Computed values

Crystal; Space group; Theory; Remark; Strong optical absorption onset E_onset at 10 μm⁻¹ [eV]; Reflectivity at 589 nm [%]; RI at 589 nm; Extinction coefficient k at 589 nm; RI at 193 nm; Extinction coefficient k at 193 nm
BiCd4Na4P2Sb; Pm, no. 6; TASK; doubtful: so small a gap may close between the k-points; 2.012; 32.35; 3.533; 0.587; 1.170; 2.128